Computed values

Ga3SiCN3 in Pm by r2SCAN meta-GGA => 4s orbital population per Ga atom (occupied states) 0.7, VBM-referenced center of mass of the occupied Ga 4s partial DOS -7.11 eV, 4p orbital population per Ga atom (occupied states) 1.0, VBM-referenced center of mass of the occupied Ga 4p partial DOS -3.63 eV, 3p orbital population per Si atom (occupied states) 1.5, VBM-referenced center of mass of the occupied Si 3p partial DOS -5.13 eV
Mg6Ir5Zn in Cmmm by r2SCAN meta-GGA => 5d orbital population per Ir atom (occupied states) 8.6, DOS-weighted average of E − EF over occupied Ir 5d states -1.99 eV, 3d orbital population per Zn atom (occupied states) 10, DOS-weighted average of E − EF over occupied Zn 3d states -7.43 eV